Computed values

Within DFT-PBEsol, GaTaC2 in P63mc (remark: doubtful) is found to have a directionally averaged hole effective mass (harmonic mean) of 4.059 m_e. Within DFT-r2SCAN, ordered In0.25Sc0.75N in Pmm2 (+3% biaxial strain parallel to (001), zero out-of-plane strain) is found to have a CBM effective mass of 0.37 m_e.